Within r2SCAN+U+V (U and V by linear response), hausmannite (Mn3O4) (element: Mn) is found to have a highest r2SCAN+U+V on-site magnetic moment of 4.12 μB.
Ba2IrO6Y [Fm-3m] was studied in r2SCAN, where its volume equals 14.6 Å^3/atom.
Mn6P2Se3 [R3m] was studied in r2SCAN, where its largest atomic magnetic moment equals 4.37 μB, its Js equals 0.00 T and its energy of the lowest non-ferromagnetic order relative to the ferromagnetic state equals -239 meV per magnetic atom.
CoGe2Lu2 [C2/m] was studied in r2SCAN, where its D_calc equals 10.03 g/cm^3, its ΔE vs. competing phases equals 12 meV/atom, its E_coh equals 4.96 eV atom⁻¹ and its total DOS at the Fermi energy equals 0.48 per eV per atom.
Within r2SCANh, Cs4Hf5O12 [P-3m1] is found to have a volume of 15.3 Å^3/atom.
Within PBE, HfLi2S3 [C2/m] is found to have a D_calc of 4.46 g/cm^3, a ΔE vs. competing phases of -59 meV/atom and an E_coh of 4.66 eV atom⁻¹.
F6Mn2Zn [C2/m] was studied in PBE, where its formation energy equals -2.31 eV atom⁻¹.
Within PBE, Hf3N4Zr [P-6m2] is found to have a volume of 11.9 Å^3/atom.